With PET-OMat-S (machine-learned potential), we obtain for rhombohedral Fe₂CoMn [R3m, rhombohedral] a softest optical mode frequency at q = 0 (negative if unstable) of 120.9 cm^-1.
Calculations on Mg2Pb [Fm-3m] (+1.5% biaxial strain in the (001) plane, other dimensions held) with GGA-PBEsol yield a softest optical mode frequency at q = 0 (negative if unstable) of 162.8 cm^-1.
Calculations on cubic AgFeNiAl [F4̄3m, cubic] with PET-OMat-S (machine-learned potential) yield a softest optical mode frequency at q = 0 (negative if unstable) of 121.0 cm^-1.
With GGA-PBEsol, we obtain for tetragonal YGaAl₂N₄ [P4̄2m, tetragonal] a softest optical mode frequency at q = 0 (negative if unstable) of 169.4 cm^-1 and a mean electronic dielectric constant ε_∞ of 6.043.